interstitial H near the amorphous SiO2/β-Ga2O3(010) interface, 1.6 Å into the amorphous SiO2 from interface 2, bonded to 1 O at charge +1, bonded to 1 Ga at charge -1 by r2SCAN (remark: one site in one model; a metastable level in HSE06; includes a wider rearrangement of the stack; the H stays a proton, with its electrons on the stack's own atoms; its depth differs with its charge; the same calculation in HSE06 missed its lab check) -> Fermi-level position of the 0/-1 charge-state crossover above the β-Ga2O3 VBM 1.40 eV